Calculated properties

According to r2SCAN+rVV10, Ba1 Cu2 S3 Se1 Sn1 [P1, no. 1] has an elastic constant (C11) of 77.6 GPa, an elastic constant (C12) of 29.4 GPa, an elastic constant (C13) of 34.9 GPa, an elastic constant (C22) of 50.6 GPa, an elastic constant (C23) of 25.4 GPa and an elastic constant (C33) of 96.4 GPa. At the r2SCAN+rVV10 level, Cd3 Cl8 Cu1 [C2/m, no. 12] shows an electron mass (along c) of 5.4 m_e, an electron mass (along b) of 5.6 m_e and an electron mass (normal to the bc plane) of 20 m_e. At the r2SCAN+U level, Na2MnSiO4(CO3) [P21/m] shows an electrons per atom (filled shells, Mn 3d) of 4.8, a band centre from the valence band top (filled shells, Mn 3d) of -3.88 eV, an electrons per atom (filled shells, Si 3p) of 0.9, a band centre from the valence band top (filled shells, Si 3p) of -4.00 eV, an electrons per atom (filled shells, C 2p) of 1.4 and a band centre from the valence band top (filled shells, C 2p) of -6.14 eV. According to r2SCAN, Ca2Pd6Te [C2/m] has an interband ε2 (0.5 eV) of 74, an interband ε2 (0.75 eV) of 31, an interband ε2 (1 eV) of 26, an interband ε2 (1.25 eV) of 24, an interband ε2 (1.5 eV) of 20 and an interband ε2 (2 eV) of 13. At the r2SCAN+U level, Co3 Cr3 Mn2 O16 [Cm, no. 8] shows a mean Bader basin volume (Co) of 6.8 Å³, a mean Bader basin volume (Mn) of 6.8 Å³, a mean Bader basin volume (Cr) of 6.8 Å³ and a mean Bader basin volume (O) of 11.6 Å³. According to r2SCAN, Eu5 S12 Sn3 [Pmc2$_{1}$, no. 26] has a formation energy of -1.54 eV/atom. At the r2SCAN level, Ag5 F8 Zn1 [I$\bar{4}$, no. 82] shows a formation energy of -1.49 eV/atom. According to r2SCAN+rVV10, Ag2 Ga1 Sb1 Te4 [Fmm2, no. 42] has a shear modulus of 11.9 GPa, a Young's modulus of 32.1 GPa, a Poisson ratio of 0.35, a density of 6.03 g/cm³, a hydrostatic bulk modulus of 30.7 GPa and a universal anisotropy index of 1.8.